Calculated properties

vdW-DF3-opt1 predicts that BaCuAlSi2 (I-4m2) has a volume of 19.5 Å3/atom.
PET-OMat-S (machine-learned potential) predicts that diyttrium triselenide (C2/m) (-3% biaxial strain in the (001) plane) has an energy relative to the unstrained structure of 14.45 meV atom⁻¹ and a half-trace of the in-plane stress tensor (compression negative) of -2.773 GPa.